First-principles data

MoSi2 (space group I4/mmm), randomly placed P atoms on Si sites, 12.2 per 100 lattice sites, or 18% of the Si sites; PBEsol; ρ_calc: 6.41 g/cm^3; relative volume difference from the pristine crystal with the same number of sites (uncertain by 0.5 percentage points or more): -0.3 %
solid Mo(C16H20)H2 (C16H20 has SMILES CC(C)(c1ccc[cH-]1)C(C)(C)c1ccc[cH-]1), molecular crystal, space group C2/c, 4 formula units per primitive cell; rev-vdW-DF2; ρ_calc: 1.605 g/cm^3; cell edge length parallel to the unique axis: 7.559 Å
polar orthorhombic (Pca21) ZrO2 with Ca on 3.12% of the cation sites, compensating vacancies on 1.56% of the O sites and uncompensated vacancies on 3.12% of the O sites, stress-free, one quasi-random Zr31CaO61 cell; r²SCAN+rVV10; mass density ρ: 5.875 g/cm^3; effective infrared-active mode frequency: 300 cm-1
solid Ti2(OiPr)4Cl4, molecular crystal, space group P21/c, 2 formula units per primitive cell; rev-vdW-DF2; ρ_calc: 1.471 g/cm^3; cell edge length parallel to the unique axis: 7.888 Å; lowest optical phonon frequency at Γ: 24 cm-1
tetragonal (P42/nmc) HfO2 with Al on 6.25% of the cation sites, Sc on 6.25% of the cation sites and compensating vacancies on 3.12% of the O sites, stress-free, one quasi-random Hf28Al2Sc2O62 cell; r²SCAN+rVV10 (remark: the tetragonal cell is distorted, and is tetragonal only on average); mass density ρ: 9.727 g/cm^3; effective infrared-active mode frequency: 263 cm-1
amorphous WO3; r²SCAN+rVV10 (remark: a learned potential made the glass); material density: 5.00 g/cm^3
wurtzite GaN with Mg on 4.17% of the cation sites and Si on 4.17% of the cation sites, stress-free, one quasi-random Ga44Mg2Si2N48 cell; r²SCAN+rVV10; mass density ρ: 5.909 g/cm^3; effective frequency of polar phonons polarised perpendicular to c: 560 cm-1; effective polar-mode frequency along the c-axis: 537 cm-1
wurtzite AlN containing 33.3 at.% antimony relative to total cations, stress-free, one quasi-random Al32Sb16N48 cell; r²SCAN+rVV10; mass density ρ: 4.869 g/cm^3
P21/c Hf0.5Zr0.5O2 with 3.12% of the cations replaced by Gd and 3.12% by Ta, stress-free, one quasi-random Hf15Zr15GdTaO64 cell; r²SCAN+rVV10; mass density ρ: 8.081 g/cm^3; effective infrared-active mode frequency: 344 cm-1
cubic AlOs (space group Pm-3m, #221), aluminum atoms randomly occupying osmium lattice sites, 6.1 per 100 lattice sites, or 12% of the Os sites; PBEsol; ρ_calc: 12.0 g/cm^3; relative volume difference from the pristine crystal with the same number of sites (uncertain by 0.5 percentage points or more): 1.5 %
solid In(hfac)(Me)2, molecular crystal, space group I41/a, 8 formula units per primitive cell, an ordered model of a disordered crystal; rev-vdW-DF2 (remark: the volume may be wrong, to judge by measurements); ρ_calc: 2.180 g/cm^3; lattice constant a: 20.630 Å; lattice constant c: 10.078 Å; lowest optical phonon frequency at Γ: 13 cm-1
solid Ru(C9H12)(C10H8) (C9H12 has SMILES C1=CC2CC=CC(C1)C2, C10H8 has SMILES c1ccc2ccccc2c1), molecular crystal, space group P-1, 2 formula units per primitive cell; rev-vdW-DF2; ρ_calc: 1.680 g/cm^3; lowest optical phonon frequency at Γ: 32 cm-1
amorphous SiBCN with 8% H; r²SCAN+rVV10 (remark: the glass is a bond-switching model); material density: 2.40 g/cm^3
monoclinic (P21/c) ZrO2 with Mg on 3.12% of the cation sites and compensating vacancies on 1.56% of the O sites, clamped to the polar phase's (111) plane at +3% biaxial strain, in its own lowest orientation, one quasi-random Zr31MgO63 cell; r²SCAN+rVV10; mass density ρ: 5.829 g/cm^3; effective infrared-active mode frequency: 335 cm-1
C-doped polar orthorhombic Hf0.5Zr0.5O2 (Pca2₁) with C on 3.12% of cation sites, stress-free, one quasi-random Zr16Hf15CO64 cell; r²SCAN+rVV10; mass density ρ: 8.001 g/cm^3; effective infrared-active mode frequency: 314 cm-1
PbBr2(s), chain structure, space group Pnma, 4 formula units per primitive cell; rev-vdW-DF2; ρ_calc: 6.643 g/cm^3; lattice constant along the shortest cell axis: 4.737 Å; second-largest lattice constant: 8.019 Å; largest of the lattice parameters a, b and c: 9.659 Å
P42/nmc-phase Hf0.5Zr0.5O2 with 6.25% Y and 6.25% Ga cation substitution, compensated by vacancies on 3.12% of the O sites, stress-free, one quasi-random Hf14Zr14Y2Ga2O62 cell; r²SCAN+rVV10 (remark: the tetragonal cell is distorted, and is tetragonal only on average); mass density ρ: 7.936 g/cm^3
hexagonal CW (space group P-6m2, #187), chlorine atoms randomly occupying carbon lattice sites, 11.8 per 100 lattice sites, or 24% of the C sites; PBEsol; ρ_calc: 14.8 g/cm^3; relative volume difference from the pristine crystal with the same number of sites (uncertain by 0.5 percentage points or more): 10.0 %
tetragonal (P42/nmc) HfO2 with Si on 6.25% of the cation sites, clamped to the polar phase's (001) plane at +1% biaxial strain, in its own lowest orientation, one quasi-random Hf30Si2O64 cell; r²SCAN+rVV10 (remark: the tetragonal cell is distorted, and is tetragonal only on average); mass density ρ: 9.974 g/cm^3; effective infrared-active mode frequency: 276 cm-1
hydrogenated amorphous silicon carbide (a-SiC:H, 42 at.% H, Si40C44H60 cell), over 5 cells of 144 atoms; r²SCAN+rVV10 (remark: the glass is a bond-switching model); density: 1.96 g/cm³
monoclinic (P21/c) Hf0.5Zr0.5O2 with La on 12.5% of the cation sites and compensating vacancies on 3.12% of the O sites, clamped to the polar phase's (001) plane at -2% biaxial strain, in its own lowest orientation, one quasi-random Hf14Zr14La4O62 cell; r²SCAN+rVV10; mass density ρ: 7.892 g/cm^3; effective infrared-active mode frequency: 323 cm-1
amorphous SiOCN (hydrogen content 11 at.%, cell composition Si40O40N18C10H14), over 5 cells of 122 atoms; r²SCAN+rVV10 (remark: the glass is a bond-switching model); density: 2.34 g/cm³
P42/nmc tetragonal HfO2, Co on 6.25% of cation sites, compensating O vacancies on 3.12% of O sites, stress-free, one quasi-random Hf30Co2O62 cell; r²SCAN+rVV10 (remark: the tetragonal cell is distorted, and is tetragonal only on average); mass density ρ: 10.214 g/cm^3; effective infrared-active mode frequency: 235 cm-1
tetragonal (P42/nmc) ZrO2, clamped to the polar phase's (011) plane at -1% biaxial strain, in its own lowest orientation; r²SCAN+rVV10; mass density ρ: 6.107 g/cm^3; effective infrared-active mode frequency: 202 cm-1